Computed values

gas-phase dissociative ionization e⁻ + FeCpCl(CO) → FeCpCl⁺ + CO + 2 e⁻ by PBE0-D3(BJ)//ωB97X-D3(BJ) (remark: not checked against measurements; a ground state's spin is unsure) -> thermochemical threshold energy at 0 K 8.66 eV
electron-induced heterolytic cleavage CFClBr2 → CFClBr⁺ + Br⁻ in the gas phase by r2SCAN-D4//ωB97X-D3(BJ) (remark: not checked against measurements) -> thermochemical threshold energy at 0 K 7.18 eV
the gas-phase ion-pair formation e⁻ + SiHI2 → SiI2⁺ + H⁻ + e⁻ by r2SCAN-D4//ωB97X-D3(BJ) (remark: not checked against measurements) -> thermochemical threshold energy at 0 K 10.06 eV
gas-phase dissociative ionization e⁻ + MeCN → CN⁺ + CH3 + 2 e⁻, parent molecule: acetonitrile by CCSD(T)//ωB97X-D3(BJ) -> thermochemical threshold energy at 0 K 19.20 eV
dissociative electron attachment to gas-phase RhH yielding H⁻ and Rh by CCSD(T)//ωB97X-D3(BJ) (remark: not checked against measurements; a ground state's spin is unsure; an atom's spin-orbit lowering may be too small) -> thermochemical threshold energy at 0 K 2.16 eV
the gas-phase dissociative ionization e⁻ + InH(NMe2)2 → In(NMe2)2 + H⁺ + 2 e⁻ by PBE0-D3(BJ)//ωB97X-D3(BJ) (remark: not checked against measurements) -> thermochemical threshold energy at 0 K 16.43 eV
gas-phase negative ion formation via e⁻ + SiH(NH2) → Si(NH2)⁻ + H by ωB97M-V//ωB97X-D3(BJ) (remark: not checked against measurements; a ground state's spin is unsure) -> thermochemical threshold energy at 0 K 3.32 eV
gas-phase dissociative ionization e⁻ + SiH2(NMe3) → SiH(NMe3)⁺ + H + 2 e⁻ by PBE0-D3(BJ)//ωB97X-D3(BJ) (remark: not checked against measurements) -> thermochemical threshold energy at 0 K 9.21 eV
electron-induced heterolytic cleavage RhBr(CO)2 → Rh(CO)2⁺ + Br⁻ in the gas phase by PBE0-D3(BJ)//ωB97X-D3(BJ) (remark: not checked against measurements; a ground state's spin is unsure) -> thermochemical threshold energy at 0 K 7.79 eV
gas-phase dissociative ionization e⁻ + IrCp(CO)(NH3) → Ir(CO)(NH3) + Cp⁺ + 2 e⁻ by B2GP-PLYP-D3(BJ)//ωB97X-D3(BJ) (remark: not checked against measurements) -> thermochemical threshold energy at 0 K 11.32 eV
gas-phase dissociative electron attachment e⁻ + Ge(OH)(acac) → Ge(OH)⁻ + acac, acac: acetylacetonato by B2GP-PLYP-D3(BJ)//ωB97X-D3(BJ) (remark: not checked against measurements) -> thermochemical threshold energy at 0 K 3.66 eV
reaction Ir(NO)(g) + e⁻ → Ir⁻(g) + NO(g) by ωB97M-V//ωB97X-D3(BJ) (remark: not checked against measurements; unsure, as CCSD(T) disagrees; includes a large, rough spin-orbit shift) -> thermochemical threshold energy at 0 K 0.79 eV
the gas-phase ion-pair formation e⁻ + Mo(C4H6)(CO) → Mo(CO)⁻ + 1,3-C4H6⁺ + e⁻, ligand: butadiene by r2SCAN-D4//ωB97X-D3(BJ) (remark: not checked against measurements; the double hybrid and the other functionals disagree; a ground state's spin is unsure) -> thermochemical threshold energy at 0 K 10.71 eV
gas-phase reaction e + GaCl2(PH3) → GaCl(PH3) + Cl⁺ + 2e by PBE0-D3(BJ)//ωB97X-D3(BJ) (remark: not checked against measurements) -> thermochemical threshold energy at 0 K 15.40 eV
gas-phase dissociative ionization e⁻ + MoCp(NH2) → MoCp + NH2⁺ + 2 e⁻ by PBE0-D3(BJ)//ωB97X-D3(BJ) (remark: not checked against measurements) -> thermochemical threshold energy at 0 K 15.27 eV
the gas-phase dissociative electron attachment e⁻ + 2-C5F8 → CF3CFCCCF3 + F⁻, parent molecule: octafluoro-2-pentyne by B2GP-PLYP-D3(BJ)//ωB97X-D3(BJ) (remark: not checked against measurements) -> thermochemical threshold energy at 0 K 1.02 eV